Simulation summary

* Si(100)-(2×1), with one F on each dimer atom, etch step F2(g) → F (on a further Si) + F (on a further Si and its neighbour Si), with the surface's Si-Si parted (the first reaction of F2 near the C-Si dimer bond of (*Si)2(*SiF)CF; C in place of the reacting Si atom), 1.18 nm² cell: transition-state theory on rev-vdW-DF2//r2SCAN+rVV10 (remark: r2SCAN+rVV10 missed its lab check on barriers; another bond may react more easily) log10 of the forward rate per vacant site (s⁻¹) from the gas at a reactant partial pressure of 1 Torr and 250 °C 4.7, log10 of the forward rate per vacant site (s⁻¹) from the gas at a reactant partial pressure of 1 Torr and 600 °C 4.3
* Al(hfac) adsorbed on Ru(0001), hfac: hexafluoroacetylacetonate: r2SCAN+rVV10//rev-vdW-DF2 (remark: the same calculation in rev-vdW-DF2 missed its lab check) formation energy with Al(s), H2O(g), CH4(g), HF(g) and H2(g) as reference species 5.95 eV